Compound & Space group & Functional & Result \\
\hline
Sn$_{2}$GeSe$_{3}$ & P3m1 & r²SCAN shifted to the HSE06 gap + spin-orbit coupling & index of refraction at 589 nm for light polarized perpendicular to the c-axis 5.26; refractive index n in the crystallographic c direction at λ = 589 nm 5.53 \\
La$_{6}$FeCl$_{11}$ & C2/m & r²SCAN+rVV10 & effective mass of holes in the c direction 7.1 m_e \\
Sc$_{3}$Hf$_{2}$ZrN$_{6}$ & C2/m & r2SCAN & imaginary dielectric function ε$_{2}$ (interband only) at 3 eV 1.8; imaginary dielectric function ε$_{2}$ (interband only) at 5 eV 5.1 \\
IrPtZnAl & P4mm & r2SCAN & imaginary dielectric function ε$_{2}$ (interband only) at 3 eV 10; imaginary dielectric function ε$_{2}$ (interband only) at 5 eV 6.5 \\
BiMn$_{2}$O$_{2}$(PO$_{4}$) & Pnma & r²SCAN+U & C$_{11}$ 107 GPa; C$_{12}$ 49.0 GPa; C$_{13}$ 65.6 GPa; C$_{22}$ 226 GPa; C$_{23}$ 78.8 GPa; C$_{33}$ 167 GPa \\
PuS$_{2}$O$_{9}$ & P-1 & r²SCAN shifted to the HSE06 gap & energy at which direct absorption first reaches 1 per micrometre 3.40 eV; calculated onset energy in excess of the band gap E$_{g}$ 0.02 eV; energy at which direct absorption first reaches 10 per micrometre 3.69 eV; direct optical absorption coefficient α at λ = 589 nm 0.00 per μm; ideal PCE at 0.5 μm absorber thickness (direct transitions only) 1.7 % \\
CrCoNi$_{2}$ & Pmmn & r2SCAN & atomic volume 11.0 Å³ per atom \\
ZrPt$_{2}$Zn & Fm-3m & r2SCAN & Zr-4d N(E$_{F}$) per eV per Zr atom 0.68; Pt-5d N(E$_{F}$) per eV per Pt atom 0.31; Zn-3d N(E$_{F}$) per eV per Zn atom 0.006 \\